First-principles data

* monoclinic Ag2SiTe3 [C2/c, #15]: HISS theoretical band-gap energy 0.90 eV
* tetragonal PtAgCu2 [P4mm, #99]: HSE06 theoretical band-gap energy 0.00 eV